{"compound": "YRh4Si2", "space_group": "P4_2/mnm", "system": "v(Si)^{×} center, 28-atom cell", "method": "r2SCAN", "D(E) averaged from about 0.4 eV below to about 0.4 eV above EF [states/eV per atom]": 0.687}
{"compound": "Ca5Bi3O12", "space_group": "P-62m", "system": "Bi(i)^{×} center, 40-atom cell", "method": "HSE06", "D(E) averaged from about 0.4 eV below to about 0.4 eV above EF [states/eV per atom]": 0.141}
{"compound": "Ca2Ir3ZnGa4", "space_group": "P-4m2", "system": "C(i)^{×} center, 30-atom cell", "method": "r2SCAN", "remark": "doubtful", "D(E) averaged from about 0.4 eV below to about 0.4 eV above EF [states/eV per atom]": 0.431}
{"compound": "Sc5CSe4", "space_group": "I4/m", "system": "I(Se) center, 1 in 12", "method": "LDA", "D(E) averaged from about 0.4 eV below to about 0.4 eV above EF [states/eV per atom]": 0.513}
{"compound": "Mg8LaZn4", "space_group": "I4/mmm", "system": "neutral Mg vacancy (12-fold site), 52-atom cell", "method": "PBEsol", "D(E) averaged from about 0.4 eV below to about 0.4 eV above EF [states/eV per atom]": 0.414}
{"compound": "Ag2SiSe3", "space_group": "Cm", "method": "PBEsol", "D(E) averaged from about 0.4 eV below to about 0.4 eV above EF [states/eV per atom]": 0.144}
{"compound": "TaNbC", "space_group": "P3m1", "system": "Sc(Nb) center (site 4 of 5), 20% Sc", "method": "MS-PBEl", "D(E) averaged from about 0.4 eV below to about 0.4 eV above EF [states/eV per atom]": 0.467}
{"compound": "ZrTi3Zn8", "space_group": "P3m1", "system": "neutral Ti vacancy (next to 4 Ti and 12 Zn), 36-atom cell", "method": "PBEsol", "D(E) averaged from about 0.4 eV below to about 0.4 eV above EF [states/eV per atom]": 0.727, "electron spin polarization in an energy window around EF [%]": -10.18, "total spin magnetic moment of the cell [Bohr magnetons]": 11.18, "maximum site-projected spin moment [Bohr magnetons]": 1.138}